Simulation summary

## trigonal ordered HgSe$_{0.5}$S$_{0.5}$ in P3m1, No. 156
r2SCAN+rVV10 results
E$_{f}$: -0.2 eV/atom

## monoclinic Y$_{2}$Zr$_{2}$N$_{3}$ in C2/m, No. 12
DFT-r2SCAN results
bulk modulus: 159 GPa

## rhombohedral Sr$_{6}$Nb$_{7}$O$_{21}$ in R-3, No. 148
DFT-r2SCAN results
V/N: 13 Å³ per atom

## monoclinic Pd$_{5}$Au$_{7}$ in C2/m, No. 12
DFT-r2SCAN results
E$_{f}$: -0.1 eV/atom

## Tl2ZrTe3 in P21/m
G₀W₀@r2SCAN results
calculated E$_{g}$ (G0W0): 0.47 eV

## SrMgAu in Pnma
DFT-r2SCAN results
V/N: 26 Å³ per atom

## rhombohedral K$_{3}$Mn$_{2}$O$_{8}$ in R-3m, No. 166
DFT-r2SCAN results
E$_{f}$: -1.7 eV/atom

## (0 1 0)-oriented monoclinic Zn$_{16}$Se$_{15}$Br surface in Cm, No. 8
DFT-r2SCAN results
VBM depth below vacuum: 5.5 eV

## Sr2PtZn3 in Fmmm
DFT-r2SCAN results
net spin moment: 0.0 μB per atom

## monoclinic Sr$_{3}$Si$_{2}$As$_{4}$ in C2/c, No. 15
DD-r2SCANH with spin-orbit coupling results
calculated band gap: 1.7 eV

## Ca3YNi8 in R3m
DFT (LDA) results
E$_{f}$: -0.3 eV/atom

## trigonal CoGa$_{15}$Si$_{16}$O$_{48}$ in P31m, No. 157
DFT-r2SCAN results
E$_{f}$: -2.4 eV/atom

## Zn8GaSi7Sb16 in I-4, (121) surface
DFT-r2SCAN results
E$_{surf}$: 0.7 J m-2

## Y3ScO6 in R-3
G₀W₀@r2SCAN results
calculated E$_{g}$ (G0W0): 6.85 eV

## (1 1 0)-oriented monoclinic Na$_{2}$PdF$_{5}$ surface in C2/m, No. 12
r2SCAN+rVV10 results
remark: about 0.3 eV less on a face of like energy
electron affinity E$_{ea}$ calculated with a semilocal XC functional: 5.23 eV
IE (semilocal DFT): 6.42 eV

## SrNdCoO4 in I4mm, (110) surface
HSE06, as a correction to r2SCAN results
remark: about 0.6 eV less on a face of like energy; 4f levels left out
E$_{vac}$ − E$_{C}$ (HSE06): 3.74 eV
HSE06-calculated ionization energy (IE): 6.65 eV